Calculations on the gas-phase dissociative ionization e⁻ + Cr(CO)5(NCMe) → Cr(CO)5 + MeCN⁺ + 2 e⁻ (NCMe: acetonitrile) with r²SCAN-D4//ωB97X-D3(BJ) (remark: not checked against measurements) yield a thermochemical reaction threshold ΔE(0 K) of 13.07 eV.
With TASK on r²SCAN+rVV10 geometries, we obtain for a shorted capacitor of tetragonal (P4mm) PbTiO3 (001) on SrO-ended SrRuO3(001) and under Al(001) (TiO2-ended film 17 cation planes thick, cubic perovskite SrRuO3 and fcc Al in-plane matched to the film, abrupt single-domain, down-polarized state reached by spontaneous switching from up) (remark: not checked against measurements; an electrode reconstructed; carriers spilled into the film in r2SCAN+rVV10, so barriers and fields reflect a pinned band edge, not the interface) an out-of-plane electric field in the film (negative when opposite to the polarization) of 0.1 MV/cm.
Calculations on the gas-phase protolysis Al(C2H5)3 + CH3CH2OH → Al(CH3CH2O)(C2H5)2 + C2H6 with PW6B95-D3(BJ)//ωB97X-D3(BJ) (remark: the same calculation in ωB97M-V missed its lab check on activation energies) yield a Δ‡H at 298 K (singlet PES, referenced to separated reactants) of -27.0 kJ/mol.
With optB88-vdW//rev-vdW-DF2, we obtain for N2 adsorbed on Mo(110) precovered with 1.1 PhMe per nm² (supercell area of 1.75 nm²) (remark: the same calculation in rev-vdW-DF2 missed its lab check on clean surfaces; the clean surface's cell may differ in width) an adsorption energy difference from the bare surface (positive if weaker) of -0.01 eV.
Calculations on P4̅m2 InAlP2 with Se at 1.4×10²¹ cm⁻³ on 6.25% of P sites (long-range-ordered alloy, regularly spaced neutral dopants, constrained to the pristine r2SCAN cell) with r²SCAN (remark: not checked against measurements) yield a SOC-induced change in E_F − E_CBM (undoped host, rigid-band approximation, same electron concentration) of 0.023 eV.
With r²SCAN, we obtain for interstitially incorporated Ca in amorphous In2O3 (charge state q = +2, arithmetic mean over cells) (remark: a learned potential made the glass) a Bader charge of Ca at the migration saddle point of 1.53 e, a N↑ − N↓ at the saddle point of migration of 0.0 Bohr magnetons, a nearest-neighbour distance of Ca at the migration saddle point of 2.15 angstrom and a transition-state strain energy of the glass matrix for migration of 4.60 eV.
With HSE06, we obtain for an iron interstitial (Fe_i) in quartz-type GeO2 (atoms exchanged with reservoirs of the pure elements) (remark: a lower state may be missing; a hybrid suits this metal reservoir poorly; not checked against measurements) a ΔH_f (E_F = E_VBM + E_g/2) of -0.86 eV, an equilibrium charge state for a mid-gap Fermi level of 2 e, a defect formation energy at the valence band maximum (q = +3) of -7.37 eV, a defect formation energy at the valence band maximum (q = +2) of -6.44 eV and a defect formation energy at the valence band maximum (q = 0) of 2.28 eV.
With ωB97M-V/C-PCM//B3LYP-D4, we obtain for Ti–O bond cleavage in Ti(OH)3-OTi(OH)3 (a cluster model of TiO2) by aqueous NH2OH attacking through its O atom (explicit solvation by 3 further H2O, 1 mol dm⁻³ etchant, mechanism in which the metal first coordinates the new ligand) (remark: this method missed its lab check; the change with temperature is unreliable; the metal has fewer neighbors than in many solids, so may react far more easily than its film; the metal may hold too few waters; ωB97M-V's barriers on metals are below measured ones; forms with a further bridge, which can be much lower, were left out) a log10 of the pseudo-first-order Eyring rate constant per bond in s⁻¹ at 80 °C and 1 mol/L etchant of 5.0.
Calculations on Ta45Si30C25 as a non-crystalline solid (rapidly cooled from the liquid state) with PBEsol (remark: some light atoms bonded to each other; a learned potential made the glass) yield a dens. of 11.2 g/cm^3.
With rev-vdW-DF2//r²SCAN+rVV10, we obtain for the etch step CH3F(g) → CH3 (on 1 O) + F (on 1 Al), with the surface's O-Al and O-Al formed, and O-Al parted (CH3F breaking its C-F bond) on bare amorphous Al2O3 (1.11 nm² cell) (remark: not checked against measurements; one patch of a glass that a learned potential made) a binding energy of the reactant to the surface (negative if bound) of -0.82 eV and a relative energy of the product (separated reactants = 0) of -2.03 eV.
Calculations on solid Hf(C8H16NO)4 (C8H16NO has SMILES CC(C)N=C([O-])C(C)(C)C) (molecular crystal, space group Cc, 2 formula units per primitive cell, hypothetical packing copied from the Zr analogue) with r²SCAN+rVV10//rev-vdW-DF2 (remark: the same calculation in rev-vdW-DF2 missed its lab check on differences between like compounds; melting and decomposition are ignored) yield a log10 of the vapor pressure in Pa at 25 °C of -10.3, a log10 of the vapor pressure in Pa at 200 °C of 0.1, a log10 of the vapor pressure in Pa at 250 °C of 1.8, a log10 of the vapor pressure in Pa at 300 °C of 3.2 and a T_sub(P_vap = 1 Torr) of 534 K.
With r²SCAN+rVV10, we obtain for a 5-atom ruthenium cluster adsorbed on the α-cristobalite SiO2(101) surface bearing 2.4 trimethylsiloxy and 2.4 OH groups per nm² (minimum-energy piled-up or vertical arrangement) (remark: may include a change of the surface itself; an atom lies within the surface) a minimum Ru–Ru distance within the cluster of 2.22 angstrom, a closest contact with a surface H atom of 1.88 angstrom, a sum of the Bader charges of the cluster atoms of 0.17 e, a Hirshfeld net spin population N↑ − N↓ of the cluster of 1.9 Bohr magnetons and an adhesion energy relative to the free cluster frozen in its supported geometry (positive = bound) of 2.58 eV.
With optB86b-vdW on r²SCAN geometries, we obtain for K dissolved in RhAl in Pm-3m (rich limits from the elemental reference phases or the onset of spontaneous vacancy formation, neglecting secondary compound phases) (remark: the same calculation in r2SCAN missed its lab check; may not be converged with the cell's size; this route is in doubt) an activation energy for Rh-vacancy-mediated diffusion at equilibrium under Rh-rich conditions, referenced to the most stable site of 8.04 eV and an equilibrium activation energy for diffusion by the Rh vacancy mechanism, relative to its most stable site (Al-rich limit) of 2.91 eV.
Calculations on interstitial Pd in zinc-blende BP in F-43m with HSE06 (remark: a lower state may be missing; this method missed its lab check on levels) yield a ZPL energy for electron capture by the +1 charge state of 1.79 eV.
Calculations on a C atom (in C2H5S; bonded to 3 H and C) of reacted EtSH (split into C2H5S (on C) and H (on C)) on bare diamond(100), with symmetric dimers (2×1) (surface coverage 0.99 nm⁻²) with r²SCAN+rVV10 (remark: other products may be lower) yield a r(C-H) of 1.09 angstrom, a d_C-C of 1.52 angstrom and a vertical offset Δz from the highest non-H atom of the pre-adsorption surface of 3.6 angstrom.
With RPBE, we obtain for a single Ti adatom on W(110) under 1.5% of biaxial compression (remark: the same calculation in r2SCAN+rVV10 missed its lab check on metal adatoms) an adatom adsorption energy, E_ads = E(slab+atom) − E(slab) − E(atom) of -4.950 eV.